Computed values

compound & space group & system & method & remark & ²⁹Si isotropic hyperfine coupling constant [MHz] & anisotropic ²⁹Si hyperfine constant b (A∥ = a + 2b) [MHz] \\
\hline
4H-carborundum & P63mc & pair made of Sc at the Si position and Cl at the C position, 4H polytype, charge -1, spin 1/2, on the hexagonal site of C and the quasi-cubic site of Si, about C1 symmetry, nucleus: Si with 3 C at 1.83 to 1.84 Å, 1 Cl at 2.38 Å and 3 Si at 2.63 to 2.64 Å, with the most spin & DD-PBE0 on HSE06 geometries & the isotropic part lacks core polarization & -90.5 & -42.3 \\
diamond cubic elemental silicon & - & pair made of a Ni interstitial and a substitutional In dopant, charge 0, spin 1/2, about Cs symmetry, nucleus: Si with 4 Si at 2.34 to 2.36 Å, 4.51 Å from the atom with the most spin, mean of 2 alike & DD-PBE0 on HSE06 geometries & rough, as it's sensitive to the k-mesh; the isotropic part lacks core polarization & -3.88 & -2.45 \\